Simulation summary

## gaseous TePh2, name: diphenyltellurium
binary-encounter-Bethe (BEB) theory on Hartree-Fock orbitals with an ωB97M-V threshold results
remark: not checked against measurements
electron impact energy at maximum σ_ion: 69 eV